{"compound": "monoclinic Ca2Pt2GaGe3", "space_group": "Cm, monoclinic", "method": "r²SCAN", "zz component of the Ga electric-field-gradient tensor in its principal axis system [×10²¹ V/m²]": 6.90, "EFG asymmetry parameter η at the Ga site": 0.17, "absolute value of the nuclear quadrupole coupling constant of gallium [MHz]": 28.5, "highest ν_NQR(Ga) [MHz]": 14.3}
{"compound": "cubic Rh3ZnC", "space_group": "Pm-3m, cubic", "method": "r²SCAN", "nearest-neighbour Rh–C distance [angstrom]": 2.00, "nearest-neighbour Rh–Zn distance [angstrom]": 2.83}